According to WC, ordered Sc<sub>0.5</sub>Al<sub>0.5</sub>N [P3m1] has a calculated bandgap of 3.1 eV.

According to WC, HfO<sub>7</sub>TiY<sub>2</sub> [Cm] has a calculated bandgap of 4.2 eV.

At the GGA-PBEsol level, Co<sub>4</sub>NiPd<sub>3</sub> [Amm2] shows a calculated bandgap of 0.0 eV.

According to MACE-MPA-0 (machine-learned potential), AlGa<sub>2</sub>N<sub>5</sub>Sc<sub>2</sub> [R3m] has a formation enthalpy of -1.0 eV per atom.